Calculated properties

ThRu2Si2 [I4/mmm], (105) surface | r2SCAN+rVV10 | E$_{vac}$ − E$_{F}$ 3.71 eV
WMo2 [Fmmm], (113) surface | r2SCAN | E$_{vac}$ − E$_{F}$ 4.66 eV
Sc$_{5}$SbTe$_{4}$ (3 1 0) [I4/m] | r2SCAN | E$_{vac}$ − E$_{F}$ 3.20 eV
In$_{2}$AuCa (1 7 0) [Cmcm] | r2SCAN | E$_{vac}$ − E$_{F}$ 3.46 eV